Simulation summary

r²SCAN gives Sc₂Mg₂AgAu₂Zn in P-4m2, #115 an electronic DOS at the Fermi energy of 0.53 per eV per atom.

r²SCAN gives Sr₂C₃ in Fdd2, #43 a calculated E_gap of 1.35 eV.

r²SCAN gives Ca₂Pd₁₅Ag₂ in R-3m, #166 a ħω_p of 3.12 eV, an rms Fermi velocity ⟨v_F²⟩^(1/2) of 2.50 ×10⁵ m/s, a ρ·λ of 15.3 ×10⁻¹⁶ Ω m², a minimum plasma energy ħω_p of 3.00 eV, a largest intraband plasma frequency of 3.18 eV and a ρλ along the most favorable axis of 15.0 ×10⁻¹⁶ Ω m².

r2SCAN+U predicts that PuTiF₇ in P2₁, #4 has an occupation n_6d per Pu atom of 0.9, a barycentre of the filled part of the Pu 6d band referenced to the valence band edge Ev of -6.17 eV, an occupation n_5f per Pu atom of 5.1, a barycentre of the filled part of the Pu 5f band referenced to the valence band edge Ev of -0.60 eV, an occupation n_3d per Ti atom of 1.7 and a barycentre of the filled part of the Ti 3d band referenced to the valence band edge Ev of -6.84 eV.

r²SCAN gives Ag₅In in Amm2, #38 a real part of the dielectric function at 633 nm of -20 and an ε″(633 nm) of 10.

r2SCAN+rVV10 gives AgBi₄Te₇ in P-3m1, #164 an imaginary part of the dielectric constant due to interband transitions at 0.5 eV of 44, an imaginary part of the dielectric constant due to interband transitions at 0.75 eV of 15, an imaginary part of the dielectric constant due to interband transitions at 1 eV of 7.5, an imaginary part of the dielectric constant due to interband transitions at 1.25 eV of 5.8, an imaginary part of the dielectric constant due to interband transitions at 1.5 eV of 14 and an imaginary part of the dielectric constant due to interband transitions at 2 eV of 49.

r2SCAN+U gives MgMn₄O₈ in Pc, #7 an effective mass of electrons of 1.20 m₀.

r²SCAN gives YCuAu₄Zn₂ in R-3m, #166 a formation energy from the elements of -0.42 eV per atom.